Simulation summary

DFT-r2SCAN run on B6 Ni12 Y1 [No. 166] finished: interband ε2 (3 eV) = 9.7, interband ε2 (5 eV) = 8.7